{"formula": "Al2Pt9Zr", "sg": "P4/mmm, no. 123", "xc": "DFT (r2SCAN)", "product of resistivity and electron mean free path along the least favourable axis [×10⁻¹⁶ Ω m²]": 18.9}
{"formula": "Al4Ba2Ge3Si", "sg": "P-4m2, no. 115", "xc": "DFT (r2SCAN)", "product of resistivity and electron mean free path along the least favourable axis [×10⁻¹⁶ Ω m²]": 103}